Computed values

crystal; symmetry; system; method; substitution energy [eV]
B2 RuAl; Pm-3m; Cu substituting for Al, 1 in 16; DFT (r2SCAN); 2.4